Ba3ScPb2O9 in P-3m1, no. 164, Sb-for-Pb substitution, substitution level 1/4 by AM05 → electronic density of states near the Fermi level (within about 0.4 eV) 0.559 states/eV per atom
La4SnSb2 in I-42d, no. 122, In-for-Sn substitution, substitution level 1/4 by HISS → electronic density of states near the Fermi level (within about 0.4 eV) 0.740 states/eV per atom
TiWAl6 in C2/m, no. 12, neutral N at an interstitial site, supercell size: 24 atoms by DFT (LDA) → electronic density of states near the Fermi level (within about 0.4 eV) 0.359 states/eV per atom
Ta4Ir5 in I4/mmm by DFT-PBEsol → electronic density of states near the Fermi level (within about 0.4 eV) 0.624 states/eV per atom